DFT results

1. HfSn₂S₅Se (space group P3m1, No. 156), neutral hafnium-on-tin antisite (Hf_Sn) (next to 6 S), pure-element reservoirs, 36-atom supercell: r2SCAN+D3(BJ) defect formation enthalpy ΔH_f -3.30 eV
2. indium arsenide (InAs), neutral copper in an interstitial position (Cuᵢ), 32-atom host supercell, In-rich regime: PET-OMat-S (machine-learned potential) defect formation enthalpy ΔH_f 1.01 eV
3. Be₃ZnO₄ (space group I4̄2m, No. 121), neutral zinc-on-beryllium antisite (Zn_Be) (site 2 of 2), (001) biaxial strain ε = +0.5%, 32-atom cell, relative to the pure elements: DFT (PBE) (remark: doubtful: it includes the strain energy of another functional's geometry) defect formation enthalpy ΔH_f 3.25 eV
4. ScInO3 (space group R32), neutral Cu interstitial, 40-atom cell, from the pure elements: DFT-LDA (remark: doubtful: it includes the strain energy of another functional's geometry) defect formation enthalpy ΔH_f 3.51 eV
5. Y₂Sc₅N₇ (space group R3̄m, No. 166), neutral missing scandium atom (v_Sc) (site 3 of 3), pure-element reservoirs, 42-atom supercell: PET-OMat-S (machine-learned potential) defect formation enthalpy ΔH_f 8.96 eV
6. Ga3Al4As7 (space group Cm), neutral Al-on-Ga antisite (site 1 of 3), 42-atom cell, from the pure elements: DFT (PBE) defect formation enthalpy ΔH_f -0.28 eV
7. MgCdZnO₃ (space group P3̄m1, No. 164), neutral cadmium-on-magnesium antisite (Cd_Mg), pure-element reservoirs, 48-atom supercell: DFT (PBEsol) (remark: doubtful: it includes the strain energy of another functional's geometry) defect formation enthalpy ΔH_f 3.62 eV
8. Al₃N₂As (space group Imm2, No. 44), neutral arsenic-on-aluminum antisite (As_Al) (4-fold site), pure-element reservoirs, 30-atom supercell: DFT (PBE) defect formation enthalpy ΔH_f 2.51 eV
9. SnSi₃C₄ (space group P3m1, No. 156), neutral missing tin atom (v_Sn), -1.5% biaxial epitaxial strain on (0001) (ordered-phase indexing), 32-atom simulation cell, elemental phases as reference: PET-OMat-S+D3(BJ) (machine-learned potential) defect formation enthalpy ΔH_f 3.75 eV
10. zinc oxide (ZnO) (space group Imm2, No. 44), neutral missing zinc atom (v_Zn), -4.5% biaxial (110) strain, 32-atom supercell, O-rich conditions: DFT (PBEsol) defect formation enthalpy ΔH_f 2.38 eV
11. InGa2Al3P6 (space group Cm), neutral P vacancy (site 1 of 6), 36-atom cell, from the pure elements: PBE+D3 (remark: doubtful: it includes the strain energy of another functional's geometry) defect formation enthalpy ΔH_f 2.49 eV
12. 2H-molybdenum ditelluride (space group P6₃/mmc, No. 194), neutral hydrogen in an interstitial position (Hᵢ), 24-atom host supercell, Te-rich regime: rVV10 defect formation enthalpy ΔH_f 0.64 eV
13. Rb₄STe (space group R3̄m, No. 166), neutral missing rubidium atom (v_Rb) (4-fold site), pure-element reservoirs, 24-atom supercell: r2SCAN meta-GGA defect formation enthalpy ΔH_f 2.96 eV
14. Hf3SSe5 (space group P3m1), neutral S vacancy, 36-atom cell, from the pure elements: r2SCAN+D3(BJ) defect formation enthalpy ΔH_f 4.77 eV
15. ThCr2Si2-type BaPd₂As₂, neutral missing palladium atom (v_Pd), pure-element reservoirs, 25-atom supercell: PET-OMat-S (machine-learned potential) defect formation enthalpy ΔH_f 0.71 eV
16. Sn2PtSSe5 (space group P3m1), neutral Se-on-Sn antisite (site 1 of 2), 36-atom cell, from the pure elements: r2SCAN meta-GGA (remark: doubtful: it includes the strain energy of another functional's geometry) defect formation enthalpy ΔH_f 1.93 eV
17. Co₂ZrSi₂ (space group Fmmm, No. 69), neutral missing cobalt atom (v_Co), -1% biaxial epitaxial strain on (110) (ordered-phase indexing), 25-atom simulation cell, elemental phases as reference: r2SCAN meta-GGA (remark: doubtful: it includes the strain energy of another functional's geometry) defect formation enthalpy ΔH_f 1.44 eV
18. magnesium chromite (MgCr₂O₄) (space group I4₁/amd, No. 141), neutral missing oxygen atom (v_O), pure-element reservoirs, 28-atom supercell: DFT (PBE) (remark: doubtful: it includes the strain energy of another functional's geometry) defect formation enthalpy ΔH_f 5.03 eV
19. trigonal GST-147, neutral germanium-on-tellurium antisite (Ge_Te) (site 4 of 4), pure-element reservoirs, 36-atom supercell: PET-OMAD-S (machine-learned potential) (remark: doubtful: it includes the strain energy of another functional's geometry) defect formation enthalpy ΔH_f 1.37 eV
20. B20 rhodium silicide (space group P2₁3, No. 198), neutral missing rhodium atom (v_Rh), 32-atom host supercell, Si-rich regime: optB88-vdW (remark: doubtful: it includes the strain energy of another functional's geometry) defect formation enthalpy ΔH_f 0.16 eV
21. 2H-tungsten disulfide (space group P6₃/mmc, No. 194), neutral missing sulfur atom (v_S), 24-atom host supercell, S-rich regime: PBE+D3(BJ) defect formation enthalpy ΔH_f 3.46 eV
22. L1₁-ordered PtCu, neutral copper-on-platinum antisite (Cu_Pt), 32-atom host supercell, Cu-rich regime: PET-OMat-S (machine-learned potential) defect formation enthalpy ΔH_f 0.01 eV
23. Zn₂SnGeO₆ (space group R3, No. 146), neutral tin-on-zinc antisite (Sn_Zn) (site 2 of 2), pure-element reservoirs, 40-atom supercell: SevenNet-l3i5 (machine-learned potential) defect formation enthalpy ΔH_f 1.76 eV
24. Mo₄S₃Se₄Te (space group Cm, No. 8), neutral missing selenium atom (v_Se) (site 4 of 4), pure-element reservoirs, 24-atom supercell: PET-MAD-S 1.6+D3(BJ) (machine-learned potential) defect formation enthalpy ΔH_f 2.87 eV
25. Nb2W2S5Se3 (space group P3m1), neutral Nb-on-W antisite (next to 3 S and 3 Se), 48-atom cell, from the pure elements: r2SCAN+D3(BJ) (remark: doubtful: the cell isn't fully relaxed) defect formation enthalpy ΔH_f -1.05 eV
26. Hf3N4 (space group Fd-3m), neutral N vacancy, 28-atom cell, N-rich: DFT (PBE) (remark: doubtful: it includes the strain energy of another functional's geometry) defect formation enthalpy ΔH_f 3.92 eV
27. Sc₃AlN₄ (space group C2/m, No. 12), neutral missing scandium atom (v_Sc) (site 1 of 2), pure-element reservoirs, 32-atom supercell: WC (remark: doubtful: it includes the strain energy of another functional's geometry) defect formation enthalpy ΔH_f 9.41 eV
28. VNbO₄ (space group P2₁/c, No. 14), neutral missing oxygen atom (Va_O) (next to 2 Nb and 1 V), pure-element reservoirs, 36-atom supercell: r2SCAN meta-GGA (remark: doubtful: it includes the strain energy of another functional's geometry) defect formation enthalpy ΔH_f 6.13 eV
29. Ge₃Si₃N₈ (space group P6̄, No. 174), neutral oxygen in an interstitial position (Oᵢ), pure-element reservoirs, 28-atom supercell: DFT (PBEsol) defect formation enthalpy ΔH_f 1.12 eV
30. cadmium metastannate (CdSnO₃) (space group C2/m, No. 12), neutral missing tin atom (v_Sn), pure-element reservoirs, 30-atom supercell: DFT (PBE) (remark: doubtful: it includes the strain energy of another functional's geometry) defect formation enthalpy ΔH_f 9.76 eV
31. VPt₃ (space group Pm3̄m, No. 221), neutral boron in an interstitial position (Bᵢ), 32-atom host supercell, Pt-rich regime: DFT (PBE) defect formation enthalpy ΔH_f 0.88 eV
32. SiC₃ (space group R3m, No. 160), neutral missing carbon atom (v_C) (next to 3 C and 1 Si), biaxial ε_∥ = -0.75% in (0001) ({111} in cubic indices), 28 atoms/cell, Si-rich chemical potentials: PET-OMat-S (machine-learned potential) defect formation enthalpy ΔH_f 2.49 eV